Simulation summary

| compound | symmetry | functional | formation energy [eV per atom] |
|---|---|---|---|
| Cs$_2$K$_8$U$_5$O$_{20}$ | I4/m | r²SCAN+rVV10 | -2.86 |